Computed values

compound	space group	method	E_f [eV/atom]
W3Al	Cmmm	r²SCAN	0.0
Fe3Al5O12	C2/m, monoclinic	r2SCAN+U	-2.7
Y3ScS6	P2_1/m, monoclinic	r²SCAN	-2.3
HfVRu2	Fm-3m, cubic	r²SCAN	-0.5
PdPtZn3Sn2	P6_3/mmc, hexagonal	r²SCAN	-0.4
Mg2Pt5In	Pbam, orthorhombic	r²SCAN	-0.7
UFeB4	Pbam, orthorhombic	r²SCAN	-0.5
PdCuZn2	Pmmn	r²SCAN	-0.3
BaFe2In9	P6/mmm	r²SCAN	-0.1
NbNi3Pt4	I4/mmm, tetragonal	r²SCAN	-0.4
ScPtGaGe	C2/m, monoclinic	r²SCAN	-0.8
Rb2BrClF8	Immm, orthorhombic	r²SCAN	-1.6
DyAuSn	P6_3mc, hexagonal	r²SCAN	-0.9
Ni13Cu3	Amm2, orthorhombic	r²SCAN	0.0
HfTa2Sb	Cmcm, orthorhombic	r²SCAN	-0.3
TaAsTe	Immm, orthorhombic	r²SCAN	-0.4
VAlGe	P4/nmm, tetragonal	r²SCAN	-0.3
K2Ag2CaCl6	C2/m	r2SCAN+rVV10	-1.8
PrCoGe3	I4mm, tetragonal	r²SCAN	-0.5
Ti8CN7	Fm-3m, cubic	r²SCAN	-1.8
Ta2Ni3Ru3	Pmmm, orthorhombic	r²SCAN	-0.3
La2MnPd3Sn4	P-4m2, tetragonal	r²SCAN	-0.8
Mo3Cr3C	Fd-3m	r²SCAN	0.1
Pd2HfIn	P4/mmm, tetragonal	r²SCAN	-0.7